Calculated properties

According to r2SCAN, the (-111) surface of Ni7PdSi8 [P-1] has a ΔE_ads(H2O) at the r²SCAN level of -0.56 eV, a ΔE_ads(NH3) at the r²SCAN level of -1.08 eV and an E_ads(H2O) − E_ads(NH3) (r2SCAN) of 0.518 eV.
According to r2SCAN, a ZnNiTe3O8(111) slab [#5] (slab: large) has a ΔE_ads(H2O) at the r²SCAN level of -0.91 eV.
At the r2SCAN level, a Ti3W(001) slab [#11] shows a ΔE_ads(H2O) at the r²SCAN level of -0.84 eV, a ΔE_ads(NH3) at the r²SCAN level of -0.98 eV and an E_ads(H2O) − E_ads(NH3) (r2SCAN) of 0.145 eV.
At the r2SCAN level, the (110) surface of Ba2CuIrO6 [I4/m] (slab: large) shows a ΔE_ads(H2O) at the r²SCAN level of -1.02 eV.
According to r2SCAN, a Li2CuGa3(10-1) slab [#15] has a ΔE_ads(H2O) at the r²SCAN level of -0.72 eV, a ΔE_ads(NH3) at the r²SCAN level of -0.75 eV and an E_ads(H2O) − E_ads(NH3) (r2SCAN) of 0.031 eV.
According to r2SCAN, an YCo2B2(001) slab [#139] has a ΔE_ads(H2O) at the r²SCAN level of -0.96 eV, a ΔE_ads(NH3) at the r²SCAN level of -1.00 eV and an E_ads(H2O) − E_ads(NH3) (r2SCAN) of 0.044 eV.
At the r2SCAN level, the (100) surface of CuNi2O4 [Fd-3m] shows a ΔE_ads(H2O) at the r²SCAN level of -0.83 eV, a ΔE_ads(NH3) at the r²SCAN level of -1.04 eV and an E_ads(H2O) − E_ads(NH3) (r2SCAN) of 0.206 eV.
At the r2SCAN level, a LiAg14In(111) slab [#139] (slab: large) shows a ΔE_ads(H2O) at the r²SCAN level of -0.65 eV, a ΔE_ads(NH3) at the r²SCAN level of -0.78 eV and an E_ads(H2O) − E_ads(NH3) (r2SCAN) of 0.126 eV.
At the r2SCAN level, a PrCuGe2(131) slab [#63] shows a ΔE_ads(H2O) at the r²SCAN level of -0.80 eV, a ΔE_ads(NH3) at the r²SCAN level of -0.93 eV and an E_ads(H2O) − E_ads(NH3) (r2SCAN) of 0.124 eV.
At the r2SCAN level, a PuNi2Si2(103) slab [#139] shows a ΔE_ads(H2O) at the r²SCAN level of -0.75 eV, a ΔE_ads(NH3) at the r²SCAN level of -0.91 eV and an E_ads(H2O) − E_ads(NH3) (r2SCAN) of 0.159 eV.
According to r2SCAN, the (10-2) surface of La6Ir3Pd [P21/m] has a ΔE_ads(H2O) at the r²SCAN level of -0.72 eV, a ΔE_ads(NH3) at the r²SCAN level of -0.74 eV and an E_ads(H2O) − E_ads(NH3) (r2SCAN) of 0.019 eV.
According to r2SCAN, W2Si [#140] (slab: large) has a ΔE_ads(H2O) at the r²SCAN level of -1.05 eV, a ΔE_ads(NH3) at the r²SCAN level of -1.56 eV and an E_ads(H2O) − E_ads(NH3) (r2SCAN) of 0.511 eV.
According to r2SCAN, an YRhSi(101) slab [#62] has a ΔE_ads(H2O) at the r²SCAN level of -1.00 eV, a ΔE_ads(NH3) at the r²SCAN level of -1.01 eV and an E_ads(H2O) − E_ads(NH3) (r2SCAN) of 0.010 eV.
At the r2SCAN level, an Ag8CdAl2(51-1) slab [#12] shows a ΔE_ads(H2O) at the r²SCAN level of -0.35 eV, a ΔE_ads(NH3) at the r²SCAN level of -0.67 eV and an E_ads(H2O) − E_ads(NH3) (r2SCAN) of 0.312 eV.
According to r2SCAN, the (001) surface of Mo2AlSi3 [P4mm] has a ΔE_ads(H2O) at the r²SCAN level of -0.65 eV, a ΔE_ads(NH3) at the r²SCAN level of -0.92 eV and an E_ads(H2O) − E_ads(NH3) (r2SCAN) of 0.269 eV.